Relaxed structures from a DFT study of Se on Si's site at the Lomer edge dislocation in Si (Fd-3m)

They can include metastable forms and reference structures, such as a clean host or a free molecule. Learned potentials proposed many of the starting structures, and made any amorphous part.

The defect in the dipole's cell (SeSi559, charge +2), relaxed in r2SCAN:
560
Lattice="19.118 -19.3038 -1.9265 19.1181 19.3038 1.9234 0 0 15.3992" pbc="T T T"
Si 19.206 -17.252 -0.002
Si 21.22 -15.866 -0.003
Si 17.399 -15.843 -0.001
Si 15.898 -11.678 0.001
Si 19.63 -11.739 -0.003
Si 23.47 -11.733 -0.004
Si 12.119 -11.553 0.007
Si 25.45 -10.369 -0.004
Si 10.193 -10.282 -0.003
Si 14.052 -10.295 -0.007
Si 17.788 -10.316 -0.003
Si 21.554 -10.344 -0.004
Si 8.272 -6.467 0
Si 12.114 -6.466 -0.001
Si 15.825 -6.307 -0.002
Si 19.529 -6.194 -0.003
Si 23.395 -6.166 -0.004
Si 27.349 -6.036 -0.004
Si 31.275 -6.037 -0.004
Si 10.193 -5.234 -0.002
Si 6.488 -5.019 -0.002
Si 13.898 -5.019 -0.002
Si 17.578 -4.814 -0.003
Si 21.394 -4.807 -0.003
Si 25.288 -4.741 -0.003
Si 33.336 -4.742 -0.003
Si 29.312 -4.575 -0.002
Si 9.002 -1.242 -0.002
Si 11.384 -1.243 -0.002
Si 5.411 -0.765 -0.002
Si 14.974 -0.764 -0.003
Si 1.543 -0.712 -0.002
Si 18.844 -0.712 -0.003
Si 22.713 -0.673 -0.004
Si 35.91 -0.673 -0.005
Si 31.974 -0.55 -0.012
Si 26.651 -0.55 -0.012
Si 18.854 -18.594 1.923
Si 17.587 -14.486 1.923
Si 21.399 -14.496 1.922
Si 19.537 -13.106 1.922
Si 23.399 -13.134 1.921
Si 15.836 -12.991 1.924
Si 10.193 -9.006 1.926
Si 14.046 -9.011 1.921
Si 17.784 -8.982 1.922
Si 21.552 -8.954 1.921
Si 25.449 -8.934 1.921
Si 29.312 -8.927 1.921
Si 8.26 -7.744 1.923
Si 12.126 -7.743 1.922
Si 15.893 -7.624 1.92
Si 19.629 -7.56 1.921
Si 23.47 -7.568 1.921
Si 27.376 -7.483 1.921
Si 10.193 -3.99 1.923
Si 6.582 -3.72 1.923
Si 13.804 -3.719 1.923
Si 17.385 -3.46 1.922
Si 21.211 -3.437 1.921
Si 25.16 -3.338 1.917
Si 33.464 -3.339 1.918
Si 29.312 -3.11 1.92
Si 8.504 -2.475 1.923
Si 11.882 -2.476 1.923
Si 4.985 -2.097 1.923
Si 15.4 -2.096 1.922
Si 19.195 -2.054 1.923
Si 23.053 -2.021 1.922
Si 35.57 -2.021 1.922
Si 27.061 -1.892 1.923
Si 31.563 -1.892 1.923
Si 7.94 1.896 1.923
Si 12.446 1.896 1.923
Si 3.941 2.021 1.923
Si 16.445 2.021 1.922
Si 20.299 2.052 1.923
Si 24.089 2.093 1.926
Si 34.535 2.094 1.925
Si 27.604 2.477 1.936
Si 31.021 2.477 1.936
Si 10.192 3.112 1.923
Si 6.045 3.344 1.923
Si 14.34 3.343 1.923
Si 18.285 3.438 1.923
Si 22.106 3.46 1.924
Si 25.683 3.719 1.934
Si 32.941 3.719 1.933
Si 8.257 7.483 1.923
Si 12.129 7.483 1.923
Si 16.035 7.57 1.923
Si 19.875 7.563 1.922
Si 23.607 7.626 1.925
Si 27.387 7.75 1.931
Si 10.193 8.927 1.923
Si 14.055 8.935 1.923
Si 17.951 8.958 1.922
Si 21.717 8.988 1.922
Si 25.453 9.008 1.917
Si 23.68 12.996 1.923
Si 16.111 13.136 1.923
Si 19.976 13.109 1.923
Si 18.111 14.497 1.923
Si 21.926 14.488 1.922
Si 29.313 3.964 1.954
Si 19.206 -17.251 3.847
Si 21.22 -15.866 3.846
Si 17.398 -15.843 3.847
Si 15.899 -11.677 3.847
Si 19.632 -11.738 3.847
Si 23.471 -11.732 3.846
Si 12.128 -11.55 3.848
Si 25.45 -10.368 3.846
Si 10.193 -10.291 3.848
Si 14.054 -10.292 3.847
Si 17.789 -10.317 3.847
Si 21.555 -10.343 3.847
Si 8.272 -6.47 3.848
Si 12.114 -6.469 3.847
Si 15.821 -6.313 3.847
Si 19.529 -6.194 3.846
Si 23.396 -6.164 3.844
Si 27.35 -6.034 3.845
Si 31.274 -6.035 3.845
Si 10.193 -5.237 3.847
Si 6.489 -5.021 3.848
Si 13.898 -5.021 3.847
Si 17.575 -4.818 3.846
Si 21.394 -4.806 3.846
Si 25.29 -4.736 3.844
Si 33.334 -4.737 3.845
Si 29.312 -4.572 3.846
Si 9.002 -1.243 3.847
Si 11.384 -1.243 3.848
Si 5.412 -0.765 3.848
Si 14.973 -0.764 3.847
Si 1.544 -0.711 3.848
Si 18.843 -0.711 3.847
Si 22.713 -0.67 3.847
Si 35.91 -0.67 3.846
Si 26.656 -0.548 3.848
Si 31.969 -0.548 3.848
Si 7.546 0.547 3.848
Si 12.84 0.547 3.847
Si 3.606 0.669 3.848
Si 16.78 0.669 3.847
Si 20.651 0.71 3.847
Si 34.103 0.763 3.849
Si 10.193 4.573 3.848
Si 6.171 4.741 3.848
Si 14.215 4.74 3.848
Si 18.106 4.808 3.847
Si 21.919 4.817 3.849
Si 8.232 6.037 3.848
Si 12.154 6.036 3.848
Si 16.105 6.169 3.848
Si 19.968 6.197 3.848
Si 23.67 6.312 3.848
Si 31.241 6.471 3.85
Si 17.953 10.348 3.847
Si 21.721 10.322 3.847
Si 25.459 10.292 3.845
Si 14.056 10.37 3.847
Si 16.035 11.735 3.848
Si 19.876 11.743 3.847
Si 23.612 11.679 3.844
Si 12.129 11.82 3.848
Si 22.119 15.843 3.848
Si 18.294 15.867 3.847
Si 20.309 17.25 3.848
Si 24.522 0.762 3.85
Si 28.12 1.235 3.853
Si 30.504 1.235 3.853
Si 25.598 5.027 3.853
Si 33.026 5.027 3.852
Si 29.312 5.255 3.858
Si 27.383 6.47 3.85
Si 18.854 -18.594 5.771
Si 17.587 -14.486 5.77
Si 21.399 -14.496 5.771
Si 19.537 -13.106 5.771
Si 23.399 -13.134 5.771
Si 15.836 -12.991 5.771
Si 10.193 -9.005 5.77
Si 14.046 -9.01 5.774
Si 17.784 -8.981 5.772
Si 21.553 -8.952 5.771
Si 25.449 -8.932 5.771
Si 29.312 -8.926 5.771
Si 8.26 -7.744 5.773
Si 12.126 -7.743 5.773
Si 15.893 -7.624 5.774
Si 19.629 -7.559 5.772
Si 23.472 -7.565 5.771
Si 27.376 -7.481 5.771
Si 10.193 -3.99 5.771
Si 6.583 -3.72 5.772
Si 13.804 -3.72 5.771
Si 17.385 -3.46 5.77
Si 21.211 -3.437 5.771
Si 25.159 -3.342 5.771
Si 33.465 -3.342 5.771
Si 29.312 -3.111 5.771
Si 8.504 -2.476 5.772
Si 11.881 -2.476 5.772
Si 4.986 -2.097 5.773
Si 15.4 -2.096 5.771
Si 19.194 -2.054 5.771
Si 23.052 -2.022 5.771
Si 35.571 -2.022 5.771
Si 27.058 -1.899 5.771
Si 31.566 -1.9 5.771
Si 7.94 1.896 5.772
Si 12.446 1.896 5.772
Si 3.942 2.021 5.773
Si 16.445 2.021 5.772
Si 20.3 2.053 5.772
Si 24.093 2.097 5.772
Si 34.531 2.098 5.771
Si 27.617 2.48 5.771
Si 31.007 2.48 5.772
Si 10.193 3.112 5.772
Si 6.046 3.344 5.772
Si 14.34 3.343 5.772
Si 18.284 3.438 5.772
Si 22.108 3.46 5.772
Si 25.692 3.717 5.771
Si 32.932 3.717 5.771
Si 29.312 3.985 5.771
Si 8.257 7.484 5.773
Si 12.129 7.484 5.773
Si 16.034 7.571 5.773
Si 19.873 7.564 5.772
Si 23.606 7.627 5.772
Si 27.378 7.753 5.771
Si 10.193 8.928 5.773
Si 14.054 8.936 5.773
Si 17.95 8.959 5.773
Si 21.716 8.987 5.772
Si 25.451 9.011 5.771
Si 23.683 12.99 5.771
Si 16.11 13.139 5.771
Si 19.975 13.109 5.772
Si 18.111 14.498 5.772
Si 21.929 14.485 5.772
Si 19.206 -17.252 7.696
Si 21.22 -15.866 7.696
Si 17.399 -15.843 7.694
Si 15.898 -11.678 7.694
Si 19.631 -11.739 7.696
Si 23.47 -11.732 7.696
Si 12.119 -11.553 7.688
Si 25.45 -10.368 7.696
Si 10.193 -10.282 7.699
Si 14.052 -10.295 7.701
Si 17.788 -10.316 7.697
Si 21.554 -10.343 7.696
Si 8.272 -6.466 7.696
Si 12.114 -6.466 7.695
Si 15.825 -6.307 7.696
Si 19.529 -6.193 7.696
Si 23.397 -6.163 7.697
Si 27.35 -6.034 7.697
Si 31.274 -6.035 7.697
Si 10.193 -5.234 7.697
Si 6.488 -5.019 7.697
Si 13.899 -5.019 7.697
Si 17.578 -4.814 7.696
Si 21.394 -4.805 7.696
Si 25.29 -4.736 7.697
Si 33.333 -4.737 7.698
Si 29.312 -4.572 7.696
Si 9.002 -1.243 7.697
Si 11.384 -1.243 7.697
Si 5.412 -0.765 7.698
Si 14.973 -0.764 7.696
Si 1.544 -0.712 7.697
Si 18.842 -0.712 7.696
Si 22.714 -0.67 7.696
Si 35.91 -0.67 7.695
Si 26.656 -0.548 7.694
Si 31.969 -0.548 7.694
Si 7.546 0.547 7.697
Si 12.839 0.547 7.697
Si 3.606 0.668 7.698
Si 16.78 0.669 7.696
Si 20.651 0.709 7.695
Si 24.522 0.762 7.693
Si 34.103 0.763 7.692
Si 28.121 1.235 7.69
Si 30.504 1.235 7.69
Si 10.193 4.573 7.697
Si 6.171 4.741 7.697
Si 14.215 4.74 7.697
Si 18.106 4.807 7.697
Si 21.919 4.817 7.695
Si 25.598 5.026 7.69
Si 33.026 5.027 7.689
Si 29.312 5.255 7.683
Si 8.232 6.037 7.697
Si 12.154 6.036 7.697
Si 16.105 6.169 7.697
Si 19.968 6.197 7.697
Si 23.67 6.312 7.695
Si 27.383 6.47 7.693
Si 31.241 6.47 7.692
Si 21.72 10.322 7.696
Si 25.459 10.293 7.698
Si 14.056 10.371 7.697
Si 17.952 10.35 7.697
Si 16.033 11.738 7.698
Si 19.875 11.744 7.697
Si 23.612 11.679 7.699
Si 12.129 11.822 7.698
Si 22.119 15.842 7.696
Si 18.294 15.867 7.697
Si 20.31 17.25 7.696
Si 18.851 -18.594 9.621
Si 17.585 -14.488 9.619
Si 21.397 -14.497 9.621
Si 19.536 -13.105 9.621
Si 23.397 -13.135 9.621
Si 15.841 -12.986 9.622
Si 10.193 -8.996 9.619
Si 14.05 -9.002 9.619
Si 17.785 -8.981 9.621
Si 21.552 -8.953 9.621
Si 25.449 -8.934 9.621
Si 29.312 -8.927 9.621
Si 8.258 -7.738 9.622
Si 12.128 -7.738 9.622
Si 15.897 -7.618 9.621
Si 19.63 -7.559 9.621
Si 23.471 -7.568 9.621
Si 27.376 -7.483 9.62
Si 10.193 -3.989 9.622
Si 6.582 -3.719 9.622
Si 13.804 -3.718 9.622
Si 17.386 -3.459 9.621
Si 21.212 -3.436 9.621
Si 25.161 -3.338 9.625
Si 33.464 -3.339 9.625
Si 29.312 -3.11 9.622
Si 8.504 -2.474 9.622
Si 11.882 -2.475 9.622
Si 4.985 -2.096 9.623
Si 15.401 -2.095 9.621
Si 19.196 -2.053 9.621
Si 23.053 -2.021 9.62
Si 35.57 -2.021 9.62
Si 27.061 -1.892 9.619
Si 31.563 -1.892 9.619
Si 7.94 1.896 9.622
Si 12.446 1.896 9.622
Si 3.941 2.021 9.623
Si 16.445 2.021 9.622
Si 20.299 2.052 9.62
Si 24.09 2.093 9.617
Si 34.535 2.094 9.616
Si 27.604 2.477 9.607
Si 31.021 2.477 9.607
Si 10.193 3.112 9.622
Si 6.045 3.344 9.622
Si 14.34 3.343 9.622
Si 18.285 3.437 9.621
Si 22.106 3.46 9.62
Si 25.683 3.719 9.609
Si 32.941 3.719 9.609
Si 29.312 3.964 9.588
Si 8.257 7.484 9.622
Si 12.129 7.483 9.622
Si 16.034 7.57 9.622
Si 19.875 7.564 9.621
Si 23.607 7.626 9.618
Si 27.387 7.751 9.612
Si 10.193 8.928 9.622
Si 14.055 8.935 9.622
Si 17.951 8.958 9.622
Si 21.717 8.988 9.621
Si 25.453 9.008 9.626
Si 23.68 12.996 9.62
Si 16.109 13.14 9.624
Si 19.975 13.11 9.622
Si 18.11 14.498 9.622
Si 21.926 14.489 9.621
Si 29.312 5.34 11.419
Si 19.189 -17.252 11.547
Si 21.209 -15.866 11.546
Si 17.38 -15.838 11.546
Si 15.899 -11.676 11.547
Si 19.631 -11.739 11.546
Si 23.47 -11.733 11.545
Si 12.127 -11.526 11.547
Si 25.45 -10.368 11.545
Si 10.193 -10.269 11.547
Si 14.063 -10.281 11.547
Si 17.79 -10.315 11.546
Si 21.554 -10.344 11.545
Si 8.272 -6.465 11.548
Si 12.114 -6.465 11.547
Si 15.824 -6.307 11.547
Si 19.529 -6.193 11.546
Si 23.395 -6.166 11.546
Si 27.349 -6.036 11.546
Si 31.275 -6.037 11.546
Si 10.193 -5.233 11.547
Si 6.488 -5.019 11.547
Si 13.899 -5.018 11.547
Si 17.578 -4.814 11.546
Si 21.394 -4.806 11.546
Si 25.288 -4.74 11.545
Si 33.335 -4.741 11.545
Si 29.312 -4.575 11.544
Si 9.002 -1.242 11.547
Si 11.384 -1.242 11.547
Si 5.411 -0.765 11.548
Si 14.974 -0.764 11.547
Si 1.542 -0.711 11.548
Si 18.844 -0.711 11.547
Si 22.714 -0.673 11.547
Si 35.91 -0.672 11.546
Si 7.545 0.547 11.547
Si 12.841 0.547 11.547
Si 3.604 0.669 11.548
Si 16.782 0.669 11.546
Si 20.654 0.71 11.545
Si 24.521 0.762 11.541
Si 34.103 0.763 11.54
Si 28.124 1.24 11.525
Si 30.5 1.241 11.525
Si 10.193 4.573 11.547
Si 6.17 4.741 11.547
Si 14.216 4.74 11.547
Si 18.108 4.807 11.547
Si 21.921 4.815 11.545
Si 25.588 5.021 11.529
Si 33.036 5.021 11.529
Si 8.232 6.036 11.547
Si 12.154 6.036 11.547
Si 16.107 6.168 11.547
Si 19.969 6.197 11.547
Si 23.665 6.318 11.545
Si 17.953 10.348 11.547
Si 21.72 10.323 11.546
Si 25.455 10.301 11.544
Si 14.056 10.37 11.547
Si 16.034 11.735 11.547
Si 19.875 11.743 11.547
Si 23.608 11.685 11.545
Si 12.129 11.82 11.547
Si 22.118 15.844 11.547
Si 18.293 15.867 11.548
Si 20.309 17.251 11.546
Si 26.651 -0.55 11.555
Si 31.974 -0.55 11.555
Si 27.35 6.488 11.56
Si 31.274 6.489 11.559
Si 18.851 -18.595 13.473
Si 17.585 -14.488 13.473
Si 21.397 -14.497 13.471
Si 19.536 -13.106 13.471
Si 23.397 -13.135 13.47
Si 15.841 -12.986 13.472
Si 10.193 -8.997 13.476
Si 14.05 -9.002 13.474
Si 17.785 -8.981 13.472
Si 21.552 -8.954 13.471
Si 25.449 -8.934 13.471
Si 29.312 -8.927 13.471
Si 8.258 -7.738 13.473
Si 12.128 -7.738 13.472
Si 15.897 -7.618 13.472
Si 19.629 -7.559 13.471
Si 23.471 -7.568 13.47
Si 27.376 -7.484 13.471
Si 10.193 -3.989 13.472
Si 6.583 -3.719 13.473
Si 13.804 -3.719 13.472
Si 17.385 -3.46 13.471
Si 21.21 -3.438 13.471
Si 25.156 -3.345 13.471
Si 33.468 -3.346 13.471
Si 29.312 -3.118 13.471
Si 8.504 -2.474 13.472
Si 11.882 -2.475 13.472
Si 4.985 -2.097 13.473
Si 15.4 -2.096 13.471
Si 19.195 -2.054 13.471
Si 23.052 -2.024 13.471
Si 35.571 -2.024 13.47
Si 27.059 -1.905 13.471
Si 31.566 -1.905 13.471
Si 7.937 1.896 13.472
Si 12.448 1.896 13.472
Si 3.933 2.021 13.473
Si 16.453 2.021 13.472
Si 20.316 2.052 13.471
Si 24.118 2.088 13.471
Si 34.507 2.089 13.47
Si 27.566 2.424 13.471
Si 31.058 2.423 13.471
Si 10.192 3.112 13.472
Si 6.041 3.344 13.472
Si 14.344 3.343 13.472
Si 18.295 3.438 13.472
Si 22.126 3.464 13.472
Si 25.692 3.751 13.471
Si 32.932 3.751 13.471
Se 29.313 4.03 13.471
Si 8.257 7.483 13.472
Si 12.129 7.483 13.472
Si 16.034 7.57 13.472
Si 19.874 7.564 13.472
Si 23.605 7.628 13.471
Si 27.379 7.777 13.471
Si 10.193 8.927 13.472
Si 14.054 8.935 13.472
Si 17.95 8.958 13.472
Si 21.715 8.989 13.471
Si 25.442 9.022 13.471
Si 23.68 12.996 13.471
Si 16.111 13.137 13.472
Si 19.976 13.109 13.472
Si 18.111 14.497 13.472
Si 21.926 14.488 13.471
Si 7.545 0.546 15.397
Si 12.84 0.547 15.397
Si 3.604 0.668 15.398
Si 16.782 0.669 15.397
Si 20.653 0.709 15.398
Si 24.521 0.762 15.402
Si 34.104 0.763 15.401
Si 28.124 1.24 15.417
Si 30.501 1.24 15.418
Si 10.193 4.573 15.397
Si 6.17 4.741 15.397
Si 14.216 4.74 15.397
Si 18.108 4.807 15.397
Si 21.921 4.815 15.398
Si 25.588 5.021 15.413
Si 33.036 5.021 15.412
Si 8.232 6.036 15.397
Si 12.154 6.036 15.397
Si 16.107 6.168 15.397
Si 19.97 6.197 15.396
Si 23.665 6.318 15.397
Si 27.35 6.488 15.382
Si 31.274 6.489 15.382
Si 17.953 10.348 15.397
Si 21.72 10.323 15.397
Si 25.455 10.301 15.398
Si 14.056 10.369 15.397
Si 16.034 11.735 15.397
Si 19.875 11.743 15.397
Si 23.608 11.685 15.397
Si 12.129 11.82 15.397
Si 22.119 15.843 15.397
Si 18.295 15.865 15.397
Si 20.309 17.25 15.396
Si 29.312 5.34 15.522
